Simulation summary

Formula  Symmetry  Functional  Net moment [μB per atom]
ZrCoH3 (zirconium cobalt hydride)  Cmcm, No. 63  revPBE  0.15